We ran HISS on Br substituting for Se in a sheet of Pd2Te2SeS (1 in 4) and found that its average DOS within approximately ±0.4 eV of the Fermi level is 0.281 states/eV per atom.